Computed values

- orthorhombic TaReMoP$_{3}$ (Amm2): PET-OMat-S (machine-learned potential) ΔE$_{f}$ -0.59 eV per atom
- tetragonal MoGeSi (I4mm): optB86b-vdW ΔE$_{f}$ -0.29 eV per atom